Calculated properties

Crystal; Functional; Remark; Δz of Cr above the outermost atomic plane (q = 0) [angstrom]; Bader (QTAIM) charge of the Cr atom, q = 0 [e]
Cr adatom defect in free-standing monolayer WSe2 (2H phase); DFT-HSE06; such sites, shapes and spins missed their lab check; 2.01; 0.40